First-principles data

| Crystal | Symmetry | Method | Remark | Result |
|---|---|---|---|---|
| Ga4NP2As | P-4m2, tetragonal | WC | doubtful: it includes the strain energy of another functional's geometry | energy of formation -0.23 eV/atom |
| GaIn3N2Sb2 | C2/m, monoclinic | DFT-r2SCAN | - | lowest optical phonon at the zone centre (negative if imaginary) -131.3 cm⁻¹ |